First-principles data

compound & space group & method & elastic Debye temperature [K] \\
\hline
LuO$_{2}$ & #12 & r2SCAN & 411.9 \\
ScSeF & P63/mmc & PBEsol & 432.1 \\
NbNi2Mg & P4/mmm & PBEsol & 359.4 \\
AuGeP & P3m1 & HSE06 & 204.5 \\